DFT results

compound; space group; system; experiment; theory; remark; surface energy [J/m2]
L12 Ni3Al; -; (3 1 1)-oriented surface, film 6.4 angstroms in thickness; -; HSE06; doubtful: it includes the strain energy of another functional's geometry; 2.22
hexagonal GdGa2; P6/mmm; (11-20)-oriented surface, film 6.3 angstroms in thickness; -; HSE06; doubtful: it includes the strain energy of another functional's geometry; 1.37
rhombohedral Ni3Si4; R-3m; (10-11)-oriented surface, film 9.3 angstroms in thickness; -; LDA; doubtful: it includes the strain energy of another functional's geometry; 1.67
CsAgCl2; P4/nmm; (100) surface, 12.4 Å film; -; r2SCAN; -; 0.21
orthorhombic Cd2OSe; Cmc21; (1 0 0)-oriented surface, film 7.5 angstroms in thickness; -; r2SCAN; -; 0.38
monoclinic Co3Ni2O8; C2/m; (1 0 0)-oriented surface, film 4.4 angstroms in thickness; -; MACE-MPA-0 (machine-learned potential); -; 0.87
TiIrAl2; I-4m2; (100) surface, 5.8 Å film; -; r2SCAN; -; 1.99
inverse trirutile Cr2WO6; P42/mnm; (1 0 0)-oriented surface, film 4.6 angstroms in thickness; -; HSE06; not the ground state; 1.30
rhombohedral Au2Cu3; R-3m; (0001)-oriented surface, film 14.3 angstroms in thickness; Cu0.6Au0.4 (alloy): mean surface energy 0.93 J/m² (1123 K); r2SCAN; -; 1.31
tetragonal TiTa2NbC4; P4/mmm; (1 1 0)-oriented surface, film 11.0 angstroms in thickness; -; r2SCAN+SOC; doubtful: it includes the strain energy of another functional's geometry; 1.69
MoRu3Si2; P4/mmm; (101) surface, 11.0 Å film; -; r2SCAN+rVV10; doubtful: it includes the strain energy of another functional's geometry; 3.13
monoclinic Cu2InSeS2; Cc; (0 1 0)-oriented surface, film 17.4 angstroms in thickness; -; r2SCAN; -; 0.57